{"compound": "AlMe2(OiPr) adsorbed on bare AlN(10-10)", "system": "coverage 0.59 per nm², reacted: split into AlC4H10O (on Al and N) and CH3 (on Al), 1 Al-C bond opened", "method": "r2SCAN+rVV10", "remark": "not checked against measurements; counts from the monomer, though the vapour can be largely dimers; other products may be lower", "reactive adsorption energy from the gas (negative if exothermic) [eV]": -4.53}
{"compound": "1,3-dimethylimidazol-2-ylidene adsorbed on amorphous SiO2 with 4.1 OH per nm²", "system": "coverage 0.69 per nm², reacted: C5H9N2 (with H from the surface, unbound)", "method": "RPBE-D3//r2SCAN+rVV10", "remark": "the same calculation in r2SCAN+rVV10 missed its lab check; one small patch, and a learned potential made the glass; the surface is metastable, as it has a lower form; other products may be lower", "reactive adsorption energy from the gas (negative if exothermic) [eV]": -2.26}
{"compound": "Hf(OEt)4 adsorbed on Ru(0001), with a full layer of H in fcc hollows", "system": "coverage 0.63 per nm², reacted: HfC8H21O4 (with H from the surface, on Ru)", "method": "r2SCAN+rVV10", "remark": "not checked against measurements; counts from the monomer, though the vapour can be largely dimers; other products may be lower", "reactive adsorption energy from the gas (negative if exothermic) [eV]": -1.17}
{"compound": "AlMe2(OiPr) adsorbed on Si(100)-(2×1), with one F on each dimer atom", "system": "coverage 0.85 per nm², reacted: AlC5H13OF (with F from the surface, on Si)", "method": "rev-vdW-DF2//r2SCAN+rVV10", "remark": "not checked against measurements; counts from the monomer, though the vapour can be largely dimers; other products may be lower", "reactive adsorption energy from the gas (negative if exothermic) [eV]": -1.79}